Computed values

We ran HSE06-D3(BJ)//r²SCAN+rVV10 on the reaction Al* + 3 F* + 3 Hhfac(g) → Al(hfac)3(g) + 3 HF(g) at the added Al atom (originally bonded to 5 F) on AlF3/α-AlF3(01-12) with one AlF3 unit added (surface area of 1.92 nm² per cell) (remark: r2SCAN+rVV10 missed its lab check on which materials etch) and found that its total reaction energy per atom removed is 1.73 eV. We ran r²SCAN+rVV10 on the etch reaction MgCl2(s) + PMe3(g) → MgCl2(PMe3)(g) of bulk MgCl2 crystal (R-3m) and found that its total reaction energy per atom removed is 1.52 eV. When the reaction Zn* + 2 Cl* + CH3OH(g) → Zn vacancy + ZnCl(OCH3)(g) + HCl(g) at a top Zn atom (originally bonded to 4 Cl) on δ-ZnCl2(100) (1.82 nm² cell) is calculated with r²SCAN+rVV10 (remark: this method missed its lab check on which materials etch), the total reaction energy per atom removed is 3.62 eV. When the reaction Ni* + 2 Cl* + PEt3(g) → Ni vacancy + NiCl2(PEt3)(g) at a top Ni atom (originally bonded to 5 Cl) on NiCl2 (10-14) surface (surface area of 1.44 nm² per cell) is calculated with rev-vdW-DF2//r²SCAN+rVV10 (remark: not checked against measurements; a structure isn't fully relaxed; another spin state is close in energy; its electronic state is in doubt), the total reaction energy per atom removed is 0.70 eV.